DFT results

Within LAK on r2SCAN geometries, an In atom (bonded to 5 O at 2.09 to 2.23 Å) in InGaZnO4 quenched into the amorphous state at 270 K ps⁻¹ (defect-free, quenched sample 3) (remark: such values missed their lab check, which had only other elements; a learned potential made the glass) is found to have a C_Q (e²qQ/h) of ¹¹⁵In of 233 MHz. Within HSE06 on r2SCAN geometries, an In atom (bonded to 5 O at 2.09 to 2.19 Å) in a-In2O3 (defect-free, quenched sample 3) (remark: such values missed their lab check, which had only other elements; a learned potential made the glass) is found to have a C_Q (e²qQ/h) of ¹¹⁵In of 144 MHz. An In atom (bonded to 5 O; 2.92 Å from the defect) at interstitial H (charge -1; as H on metal; nearest metals In at 1.9 Å, In at 2.0 Å, Ga at 2.6 Å, In at 2.9 Å and Ga at 3.4 Å) in amorphous In-Ga-O with In:Ga = 1:1 was studied in r2SCAN (remark: such values missed their lab check, which had only other elements; a learned potential made the glass; usually not the lowest form at this charge; includes a lasting rearrangement of the glass), where its C_Q (e²qQ/h) of ¹¹⁵In equals 339 MHz and its quadrupole asymmetry parameter η equals 0.40.